Q: What does SG4 give for Sr2SH2 in P-3m1, #164?
A: The bulk modulus is 44 GPa.

Task: estimate the rigid-ion Morse (force field) result for ordered Ba0.8Sr0.2O in I4/m, #87.
Answer: bulk modulus 60 GPa

Task: estimate the LDA result for MnVZr2Ge2 in P-4m2, #115.
Answer: bulk modulus 167 GPa

Q: What does MACE-MPA-0 (machine-learned potential) give for Ni5Ru in Amm2, #38?
A: The bulk modulus is 218 GPa.

Q: What does PET-OMat-S (machine-learned potential) give for SrMnAgP in P4/nmm?
A: The bulk modulus is 55 GPa.

Task: estimate the PBEsol result for BiAg6Au2 in Immm, #71.
Answer: bulk modulus 112 GPa

Q: What does HSE06 give for Al2PtEu in R-3m, #166?
A: The bulk modulus is 64 GPa.

Q: What does GFN1-xTB (tight binding) give for HgPd7 in Fm-3m, #225?
A: The bulk modulus is 124 GPa.

Q: What does MACE-MPA-0 (machine-learned potential) give for rock-salt beryllium oxide?
A: The bulk modulus is 214 GPa.
In experiments on BeO (P63mc), the bulk modulus is 220 GPa (room temperature or extrapolated to static limit).

Task: estimate the r2SCAN result for LaKSeTe in R3m (on the lattice of LaTlSeTe).
Answer: bulk modulus 32 GPa

Task: estimate the PET-OMat-S (machine-learned potential) result for Pb2SnSTe2 in C2/m, #12 (ordered C2/m structure).
Answer: bulk modulus 42 GPa

Task: estimate the PET-OMat-S (machine-learned potential) result for GaCd2CuS4 in Pmn2_1, #31.
Answer: bulk modulus 61 GPa